Computed values

Within r²SCAN+rVV10, the band of the antisymmetric Ir-O stretch of O bonded to three Ir (2 modes per cell) at the reacting site after the step OH* → O* + H* (earlier: OH is adsorbed alone) on bare Ir(111) (1.0 nm² cell) (remark: not checked against measurements; the product may have lower forms) is found to have an infrared intensity per cell for polarization perpendicular to the surface of 0.0 km/mol.